Compound	Symmetry	Functional	Compression modulus [GPa]
Sr2CoInO5	Cmc21	r2SCAN+U	90